DFT results

Q: What does PET-OMat-S (machine-learned potential) give for Au9Sn (C2/m)?
A: The average volume per atom is 18.6 Å³/atom.

Task: estimate the DFT-PBEsol result for orthorhombic Hg1 S4 Se1 Zn4 (Imm2).
Answer: average volume per atom 21.0 Å³/atom

Task: estimate the DFT-PBEsol result for tetragonal Ni2 Pt1 (I4_1/amd).
Answer: average volume per atom 12.1 Å³/atom

Q: What does r²SCANh give for tetragonal As1 O8 V1 Y2 (I-4)?
A: The average volume per atom is 11.7 Å³/atom.

Task: estimate the DFT-r2SCAN result for tetragonal Co1 Pt2 Rh12 (I4/m).
Answer: average volume per atom 13.8 Å³/atom

Q: What does PET-MAD-S 1.6 (machine-learned potential) give for tetragonal Au5 Ba4 Sr1 (P4/mmm)?
A: The average volume per atom is 30.7 Å³/atom.

Task: estimate the DFT-HSE06 result for orthorhombic Co4 Ga6 Sc1 Ti1 (Amm2).
Answer: average volume per atom 14.1 Å³/atom

Task: estimate the SG4 result for AgAuIn4 (I422).
Answer: average volume per atom 21.6 Å³/atom